Calculated properties

hydroxylated m-HfO2(-111) with terminal and bridging OH coverages of 2.3 and 2.3 nm⁻², N atom (in C4H12N2Zr; bonded to 2 C and Zr) of the adsorbed product of the step O-H* + O-Zr(NMe2)3* → (O)2Zr(NMe2)2* + HNMe2 (earlier: Zr(NMe2)4 binds at O-H and loses NMe2 as HNMe2), surface coverage 0.76 nm⁻² / PBEsol ΔSCF on r2SCAN+rVV10 geometries (remark: its lab check passed, but had no case like this; the product may have lower forms) / N 1s core ionization energy (relative to the vacuum level of the surface with no adsorbate, calibrated using one experimental peak): 402.76 eV
β-Si3N4 (0001) with surface densities of 6.0 nm⁻² for OH and 6.0 nm⁻² for NH, surface N atom (bonded to H and Si, and to O of the adsorbate; donating an H bond to O; 1.3 Å below the adsorbate-free surface's top heavy atom) beside adsorbed atomic O, surface coverage 0.67 nm⁻² / r2SCAN ΔSCF on r2SCAN+rVV10 geometries (remark: its lab check passed, but had no case like this; the surface is metastable, as it has a lower form; a bond of the surface opens) / N 1s core ionization energy (relative to the vacuum level of the surface with no adsorbate, calibrated using one experimental peak): 405.37 eV / XPS chemical shift of N 1s from the substrate component: 2.54 eV / initial-state contribution to the N 1s core-level shift relative to the substrate peak: 1.99 eV / N 1s final-state shift vs. the substrate line: 0.55 eV